Calculated properties

| Formula | Space group | Case | Method | Result |
|---|---|---|---|---|
| LiNb3O8 | P21/c | Cr on Nb's site | r²SCAN, against HSE06's band edges | defect's donor level, below the conduction-band bottom 2.57 eV; defect's acceptor level, above the valence-band top 2.47 eV; defect's deepest level, from the nearer band edge 2.17 eV; peak of the defect's emission 1.22 eV; defect's classical barrier to capture 0.30 eV |
| AlInCu₂Te₄ | I-4, No. 82 | substitutional Fe impurity at the Cu site | r²SCAN+rVV10, against HSE06's band edges | defect's donor level, below the conduction-band bottom 0.96 eV; defect's deepest level, from the nearer band edge 0.59 eV; peak of the defect's emission 0.87 eV; defect's classical barrier to capture 1.97 eV |
| Cu₃Ag₃P₂S₈ | P1, No. 1 | substitutional Pt impurity at the Ag site | r²SCAN, against HSE06's band edges | defect's donor level, below the conduction-band bottom 1.75 eV; defect's acceptor level, above the valence-band top 1.35 eV; defect's deepest level, from the nearer band edge 0.98 eV |
| Mo₂Ba₃O₉ | R-3c, No. 167 | Fe at an interstitial site | r²SCAN, against HSE06's band edges | defect's donor level, below the conduction-band bottom 0.98 eV; defect's acceptor level, above the valence-band top 3.23 eV; defect's deepest level, from the nearer band edge 1.68 eV |
| kyanite (Al₂SiO₅) | - | Zn at an interstitial site | r²SCAN, against HSE06's band edges | defect's donor level, below the conduction-band bottom 1.64 eV; defect's acceptor level, above the valence-band top 6.79 eV; defect's deepest level, from the nearer band edge 1.64 eV |
| Ga₇InSb₈ | F-43m, No. 216 | Co at an interstitial site | r²SCAN+rVV10, against HSE06's band edges | defect's donor level, below the conduction-band bottom 0.08 eV; defect's deepest level, from the nearer band edge 0.12 eV |
| alpha-NbBiO₄ | - | Cu at an interstitial site | r²SCAN, against HSE06's band edges | defect's donor level, below the conduction-band bottom 0.85 eV; defect's acceptor level, above the valence-band top 3.50 eV; defect's deepest level, from the nearer band edge 1.87 eV |
| Ti₈SrBa₇O₂₄ | I4mm, No. 107 | O self-interstitial | r²SCAN, against HSE06's band edges | defect's donor level, below the conduction-band bottom 2.43 eV; defect's acceptor level, above the valence-band top 2.38 eV; defect's deepest level, from the nearer band edge 0.94 eV |